Simulation summary

Calculations on NaCdScF6 in P42nm with DFT (r2SCAN) yield a mean atomic volume of 14.2 Å3/atom. With r2SCAN+rVV10, we obtain for CdBiSb in C2/m a mean atomic volume of 28.7 Å3/atom.